First-principles data

Q: What does r2SCAN+SOC give for Ir₆Cd₃Al₂Ga (Cmmm, orthorhombic)?
A: The enthalpy of formation is -0.3 eV/atom.

Task: estimate the HSE result for Ba₂ZrGeO₆ (Fm3̄m, cubic).
Answer: calculated smallest valence-to-conduction band gap at the same k-point 5.644 eV